{"compound": "BeTiGeO5", "space_group": "Pnma, no. 62", "method": "r2SCAN", "bulk elastic modulus [GPa]": 154}
{"compound": "potassium indium bismuth antimonide K2In2BiSb", "space_group": "Cm, no. 8", "method": "r2SCAN+rVV10", "ρ [g/cm3]": 5.28, "decomposition energy ΔEd (compound minus competing phases) [meV/atom]": 2, "energy of cohesion [eV per atom]": 2.54, "total density of states (TDOS) at EF [per eV per atom]": 0.01}
{"compound": "HfZr3Mn4Fe16 intermetallic", "space_group": "P-43m, no. 215", "method": "r2SCAN", "maximum local moment m_max [μB]": 3.68, "μ0M [T]": 1.69, "magnitude of the spin polarisation of the Fermi-level density of states [%]": 48, "lowest energy among non-FM spin configurations, referenced to FM [meV per magnetic atom]": 127}
{"compound": "copper palladium oxide CuPd3O4", "space_group": "Pmna, no. 53", "method": "r2SCAN+rVV10", "average sound velocity vm [km s⁻¹]": 2.41, "max. P-wave velocity VP over all directions [km s⁻¹]": 6.97, "minimum sound velocity over all directions [km s⁻¹]": 1.41, "acoustic impedance Z (polycrystal) [MRayl]": 42.8, "Cahill minimum thermal conductivity κ_min at 300 K [W/(m K)]": 0.93}
{"compound": "ScBeAs", "space_group": "P-6m2", "method": "r2SCAN+rVV10", "net magnetic moment μ [μB per atom]": 0.00}
{"compound": "NaAlBiSb3", "space_group": "Pnma", "system": "temperature: 600, bands: hse06, carriers: holes, doping: 19", "method": "phonons at Γ and the response to a field (r2SCAN+rVV10)", "static dielectric constant used in AMSET": 19.2, "effective polar phonon energy [meV]": 14}
{"compound": "Zn3Si2P6H4", "space_group": "I-42d, no. 122", "method": "r2SCANh", "net magnetic moment μ [μB per atom]": 0.00}
{"compound": "potassium tantalum oxide K5TaO4", "space_group": "P4/nbm, no. 125", "method": "r2SCAN, for the best-conducting or the mean polarisation", "energy of the first plasmon for the polarisation of highest conductivity or averaged over polarisations [eV]": 1.93}